DFT results

Al on the Si site at the (111) twin boundary in MnP-type NiSi (boundary loaded with 0.88 solute atoms per nm²) was studied in RPBE (remark: not checked against measurements; the solute's site lies off the boundary plane), where its E$_{seg}$ at the most stable site vs. the same site type in bulk NiSi (negative if bound) equals 0.07 eV.